Simulation summary

Be₃MgS₄ (space group I4̄2m); r²SCAN; magnetization M 0.00 μB per atom
Al₂CuNaTe₄ (space group P2₁/m); r2SCAN+rVV10; magnetization M 0.00 μB per atom
SnInTe₂ (space group R3̄m); rev-vdW-DF2; magnetization M 0.00 μB per atom
AlTiOs₂ (space group P6₃/mmc); r²SCAN; magnetization M 0.00 μB per atom
TiHf₂O₃ (space group P6̄2m); r²SCAN; magnetization M 0.00 μB per atom
Mo₃Sb₄AsTe₂ (space group I4/mmm); r2SCAN+rVV10; magnetization M 0.00 μB per atom
Ni₂ErP₂ (space group I4/mmm); r²SCAN (remark: 4f moments left out); magnetization M 0.00 μB per atom
beta-MgCl2 (space group P-3m1); HSE06+D3; magnetization M 0.00 μB per atom
ZrZnN₂ (space group Pna2₁); r²SCAN; magnetization M 0.00 μB per atom
TaTiSr₂O₆ (space group Fm3̄m); r2SCAN+rVV10; magnetization M 0.00 μB per atom
HgZn3Si4As8 (space group P-4); r2SCANh; magnetization M 0.00 μB per atom
Sm2O2(O2) (space group P-3m1); r²SCAN (remark: 4f moments left out); magnetization M 0.00 μB per atom
ZnMoSeO6 (space group P21212); r2SCAN+rVV10; magnetization M 0.00 μB per atom
ThOBr₂ (space group R3m); vdW-DF-cx; magnetization M 0.00 μB per atom
PbCaSe₂ (space group I4₁/amd); r2SCAN+rVV10; magnetization M 0.00 μB per atom
IrCoRe₃ (space group Cmcm); r²SCAN; magnetization M 0.00 μB per atom